When an In atom (bonded to 5 O; 3.18 Å from the defect) at an O vacancy holding one H (charge -1; as H on metal; the missing O was bonded to 1 In, 1 Ga and 1 Zn; nearest metals In at 1.8 Å, Zn at 1.9 Å, Ga at 2.1 Å, In at 2.7 Å and In at 3.5 Å) in amorphous InGaZnO4 is calculated with LAK on r2SCAN geometries (remark: such values missed their lab check, which had only other elements; a learned potential made the glass; it may ionize in a larger cell; metals trap two of the electrons, and in HSE06 such forms are almost never as stable as charge +1), the C_Q(¹¹⁵In) is -153 MHz.